Simulation summary

GeYZn in P63/mmc
functional: r²SCAN
rms Fermi velocity: 5.51 10⁵ m/s
plasma energy along the a direction: 2.95 eV
intraband plasma frequency for b-axis polarisation: 2.95 eV
plasma energy along the c direction: 1.81 eV

Ta3Mo in Immm
functional: r²SCAN
rms Fermi velocity: 5.63 10⁵ m/s
plasma energy along the a direction: 7.66 eV
intraband plasma frequency for b-axis polarisation: 6.31 eV
plasma energy along the c direction: 5.09 eV